Task: estimate the DFT (PBEsol) result for Zr substituting for Ta in TiSi3TaC5 [P3m1] (1 in 4).
Answer: substitutional energy 0.02 eV